DFT results

r2SCAN run on Al2S2Se in #109 (remark: without LO-TO splitting) finished: highest Γ-point phonon frequency = 506 cm-1
HSE06 run on Sr4Ta2O9 in #176, lattice fixed to that of Ca4Ta2O9 (remark: without LO-TO splitting) finished: highest Γ-point phonon frequency = 909 cm-1
PBEsol run on TaNi2Si2 in #139, 10 GPa (remark: without LO-TO splitting) finished: highest Γ-point phonon frequency = 602 cm-1
MACE-MPA-0 (machine-learned potential) run on Ta6AlGe in #200 (remark: without LO-TO splitting) finished: highest Γ-point phonon frequency = 174 cm-1
r2SCAN run on GeO2 in #33, uniaxial strain ε = +0.5% along [100] (remark: without LO-TO splitting) finished: highest Γ-point phonon frequency = 950 cm-1; vs expt.: unstrained GeO2 (rutile, P42/mnm): highest zone-centre phonon = 870 cm⁻¹ (B2g Raman)
PET-OMat-S (machine-learned potential) run on Ga5AlSb6 in #21 (remark: without LO-TO splitting) finished: highest Γ-point phonon frequency = 304 cm-1
rVV10 run on AgAuCl4 in #15, +1% isotropic strain within the (001) plane (remark: without LO-TO splitting) finished: highest Γ-point phonon frequency = 320 cm-1
PET-OMAD-S (machine-learned potential) run on BaSrAgBi in #216, +1.5% isotropic strain within the (111) plane (remark: without LO-TO splitting) finished: highest Γ-point phonon frequency = 98 cm-1